DFT results

r²SCAN predicts that an O atom (bonded to 1 Ga and 2 Zn; 3.63 Å from the defect) at an O vacancy (charge +2; the missing O was bonded to 2 In and 1 Zn; nearest metals In at 2.5 Å, Zn at 2.6 Å, In at 2.7 Å, Ga at 3.3 Å and Ga at 3.6 Å) in low-density a-InGaZnO4 model with ρ = 4.75 g·cm⁻³ (remark: such values missed their lab check; a learned potential made the glass; the structure isn't a minimum in HSE06; includes a lasting rearrangement of the glass) has a quadrupole coupling C_Q of ¹⁷O of 3.71 MHz and a field-gradient asymmetry η of 0.53.